formula	symmetry	system	lab value	theory	remark	surface energy [J/m2]
Y4InN3	P63/mmc	(10-12) surface	-	r2SCAN	-	1.41
Hf₃LiN₄ (100) surface	I4/mmm	-	-	r2SCAN	-	1.38
HfNb4Mo	P-3m1	(11-20) surface	-	r2SCAN	-	2.16
Be₂CoSi₃ (101) surface	I4cm	non-spin-polarized	-	r2SCAN	-	1.07
YHfONTe	P-3m1	(01-13) surface	-	r2SCAN	-	0.75
CuInGe2N4	I-4	(102) surface	-	r2SCAN+rVV10	-	2.00
Ga₆LiSi (11-20) surface	R-3m	-	-	r2SCAN+rVV10	-	0.99
Hf₂N (210) surface	P4₂/mnm	-	-	r2SCAN	-	2.18
Ge₂P₄Ta (0001) surface	R3m	-	-	r2SCAN+D4	-	0.15
C₇Mo₄Ti₃ (12-32) surface	R3	-	-	r2SCAN	-	1.37
La₂MgO₆Si (10-14) surface	R-3	-	-	PBEsol	-	1.21
COs₃Tc₂ (0001) surface	P6₃/mmc	-	-	r2SCAN	-	2.68
AlGa₂O₄ (0001) surface	R3m	-	-	r2SCAN	may be polar	0.89
H₂O (011) surface	C222₁	-	H2O (ice, P63/mmc): mean surface energy 0.106 J/m²	r2SCAN+rVV10	perhaps lowered by a distortion	0.66
Sc4SiB4S	P-6m2	(11-28) surface	-	r2SCAN	-	1.63
Ga₂O₇Pd₂ (100) surface	P2/m	-	-	r2SCAN	may be polar	1.16